DFT results

With r²SCAN, we obtain for monoclinic Y₆NiSe₅ (space group C2/m, #12) a CIE 1976 lightness of 57, a CIELAB red-green coordinate a* of 2, a b* coordinate in CIELAB colour space of 2 and a CIE 1976 a,b chroma of 3.
Calculations on tetragonal DyNi₄P₂ (space group P4₂/mnm, #136) with r²SCAN yield a CIE 1976 lightness of 75, a CIELAB red-green coordinate a* of 2, a b* coordinate in CIELAB colour space of 8 and a CIE 1976 a,b chroma of 9.
Calculations on tetragonal Ba₄GaAs₄ (space group P4₂/nmc, #137) with r2SCAN+rVV10 yield a CIE 1976 lightness of 60, a CIELAB red-green coordinate a* of -2, a b* coordinate in CIELAB colour space of 1 and a CIE 1976 a,b chroma of 3.
Calculations on tetragonal LiYPb₂ (space group P4/mmm, #123) with r²SCAN yield a CIE 1976 lightness of 82, a CIELAB red-green coordinate a* of 3, a b* coordinate in CIELAB colour space of 6 and a CIE 1976 a,b chroma of 6.
With r²SCAN, we obtain for tetragonal Co₃RuIr₄ (space group P4/mmm, #123) a CIE 1976 lightness of 89, a CIELAB red-green coordinate a* of 0.00, a b* coordinate in CIELAB colour space of 1 and a CIE 1976 a,b chroma of 1.
With r²SCAN, we obtain for orthorhombic Mg₅Pt (space group Cmcm, #63) a CIE 1976 lightness of 93, a CIELAB red-green coordinate a* of 0.00, a b* coordinate in CIELAB colour space of 3 and a CIE 1976 a,b chroma of 3.
With r²SCAN, we obtain for La4Pt2Cu5 (space group P2/m) a CIE 1976 lightness of 75, a CIELAB red-green coordinate a* of 2, a b* coordinate in CIELAB colour space of 2 and a CIE 1976 a,b chroma of 3.
Calculations on orthorhombic BaMg₄Pd (space group Pmma, #51) with r²SCAN yield a CIE 1976 lightness of 84, a CIELAB red-green coordinate a* of -1, a b* coordinate in CIELAB colour space of 1 and a CIE 1976 a,b chroma of 1.
With r²SCAN, we obtain for orthorhombic Rh₃Pt₃Sn₂ (space group Pmmm, #47) a CIE 1976 lightness of 84, a CIELAB red-green coordinate a* of 0.00, a b* coordinate in CIELAB colour space of 3 and a CIE 1976 a,b chroma of 3.
Calculations on tetragonal La₂Pd₄AuZn₃ (space group P4̄m2, #115) with r²SCAN yield a CIE 1976 lightness of 76, a CIELAB red-green coordinate a* of 6, a b* coordinate in CIELAB colour space of 2 and a CIE 1976 a,b chroma of 6.
Calculations on hexagonal Sc₄C₂TeS (space group P6̄m2, #187) with r²SCAN yield a CIE 1976 lightness of 68, a CIELAB red-green coordinate a* of -7, a b* coordinate in CIELAB colour space of 4 and a CIE 1976 a,b chroma of 8.
Calculations on tetragonal MnAu₃Zn₂ (space group P4/mmm, #123) with r²SCAN yield a CIE 1976 lightness of 84, a CIELAB red-green coordinate a* of 4, a b* coordinate in CIELAB colour space of 6 and a CIE 1976 a,b chroma of 7.
Calculations on monoclinic ScAg₂Au₈ (space group C2/m, #12) with r²SCAN yield a CIE 1976 lightness of 83, a CIELAB red-green coordinate a* of 3, a b* coordinate in CIELAB colour space of 9 and a CIE 1976 a,b chroma of 10.
With r²SCAN, we obtain for orthorhombic SrRhPdAl₅ (space group Imm2, #44) a CIE 1976 lightness of 79, a CIELAB red-green coordinate a* of 3, a b* coordinate in CIELAB colour space of 5 and a CIE 1976 a,b chroma of 6.
Calculations on tetragonal Rh₂IrZn (space group P4/mmm, #123) with r²SCAN yield a CIE 1976 lightness of 88, a CIELAB red-green coordinate a* of -2, a b* coordinate in CIELAB colour space of 1 and a CIE 1976 a,b chroma of 2.
Calculations on La2Ru4Ge3P (space group P4mm) with r²SCAN yield a CIE 1976 lightness of 73, a CIELAB red-green coordinate a* of -2, a b* coordinate in CIELAB colour space of 5 and a CIE 1976 a,b chroma of 6.